N2H4* → NH2NH* + H* on acac-precovered Rh(211) (1.7 acac/nm²) (1.78 nm² cell, acac: acetylacetonate) was studied in harmonic transition-state theory on rev-vdW-DF2 (remark: this method missed its lab check on clean surfaces' barriers), where its log10 of the forward rate coefficient in s⁻¹ at 200 °C equals 6.6, its log10 of the forward rate coefficient in s⁻¹ at 300 °C equals 7.8, its log10 of the forward rate coefficient in s⁻¹ at 400 °C equals 8.7 and its lg(k_rev/s⁻¹) at 300 °C, site-normalised, unit coverages equals 5.3.

the reaction SiH3OC(CH3)(CHC(CH3)(O))* → acac* + SiH3* on Ni/Si-terminated NiSi(010) (axes b < a < c) (acac: acetylacetonate) was studied in harmonic transition-state theory on RPBE//rev-vdW-DF2 (remark: a lower, chelated state may have been missed), where its log10 of the forward rate coefficient in s⁻¹ at 200 °C equals 8.6, its log10 of the forward rate coefficient in s⁻¹ at 300 °C equals 9.6 and its log10 of the forward rate coefficient in s⁻¹ at 400 °C equals 10.3.

the reaction Co(tmeda)Cl2* → Co(CH3N(CH2)CH2CH2N(CH3)CH3)Cl2* + H* on Si-terminated CoSi2(111) (tmeda: tetramethylethylenediamine) was studied in harmonic transition-state theory on optB88-vdW//rev-vdW-DF2 (remark: the same calculation in rev-vdW-DF2 missed its lab check on barriers; the barrier may be far too high, as the path may not begin at the reactant's lowest pose), where its log10 of the forward rate coefficient in s⁻¹ at 200 °C equals 0.8, its log10 of the forward rate coefficient in s⁻¹ at 300 °C equals 3.1 and its log10 of the forward rate coefficient in s⁻¹ at 400 °C equals 4.7.

the surface reaction Ru(PF3)5_ads → Ru(PF3)4_ads + PF3_ads on Ru(0001) with an O precoverage of 5.0 × 10¹⁴ atoms/cm² (lateral cell area: 1.59 nm²) was studied in harmonic transition-state theory on rev-vdW-DF2 (remark: this method missed its lab check on clean surfaces' barriers; the barrier may be too high, as the path starts above the reactants' lowest state; may be too fast, as any rise to the separated fragments isn't counted; further bonds break past the saddle), where its log10 of the forward rate coefficient in s⁻¹ at 200 °C equals -3.9, its log10 of the forward rate coefficient in s⁻¹ at 300 °C equals -1.1, its log10 of the forward rate coefficient in s⁻¹ at 400 °C equals 0.9 and its log10 of the reactive uptake coefficient at 300 °C, excluding site blocking by the layer equals -13.7.